1. PtNO2F6 (#65), under 3 GPa: r2SCAN+D3(BJ) calculated Eg 0.00 eV
2. Mn2SnS4 (#65), +1.5% shear deformation between [010] and [100]: OFR2 net magnetization 0.00 Bohr magnetons per atom
3. CaMnF6 (#148): DFT-r2SCAN (remark: doubtful: two programs disagree under PBEsol) frequency of the lowest Γ-point optical mode (negative values denote imaginary frequencies) 106.5 cm^-1
4. ZrTiSe4Br4 (#5), cell parameters taken from ZrTiS4Br4: r2SCAN+D3(BJ) calculated Eg^dir 1.132 eV
5. Ca3AgSn2 (#123): DFT-HSE06 calculated Eg 0.00 eV
6. SrPtPb3 (I4mm), at 5 GPa: DFT-r2SCAN N(E) within ~0.2 eV of EF 0.313 states/eV per atom
7. NbBS (#166), cell parameters taken from NbBSe: r2SCAN+D3(BJ)-ATM N(E) within ~0.2 eV of EF 0.176 states/eV per atom
8. PN2F5 (#1), under 3 GPa: SevenNet-l3i5+D3(BJ) (machine-learned potential) (remark: doubtful: it relaxed to a cell whose proportions differ from the given one's by over 8%; without LO-TO splitting) highest-frequency Γ mode without LO–TO splitting 2315 cm^-1
9. NbRuSi (#187), +3% biaxial strain parallel to (10-10), zero out-of-plane strain: DFT-r2SCAN average nearest-neighbor distance ⟨dNN⟩ 2.568 angstrom, d_min(Ru–first shell) 2.434 angstrom, longest Ru–X distance (X = first-shell neighbor) 2.468 angstrom
10. Cu3Sn (Pm-3m): DFT-r2SCAN crystal density 9.162 g/cm^3, average nearest-neighbor distance ⟨dNN⟩ 2.706 angstrom, cell length a 3.827 angstrom, average nearest-neighbor distance at the 12-coordinate Cu site 2.706 angstrom [experimental value: Cu3Sn (phase not stated): density 8.9 g/cm³ (298 K)]
11. Sc3Ga (#139): DFT-PBEsol (remark: doubtful: the cell is unstable against strain in DFT) stiffness matrix element C11 52.72 GPa, stiffness matrix element C12 109.0 GPa, stiffness matrix element C13 47.77 GPa, stiffness matrix element C33 94.34 GPa, stiffness matrix element C44 39.79 GPa
12. Li3InAg2At6 (#157): DFT-HSE06 effective mass of electrons 0.59 m0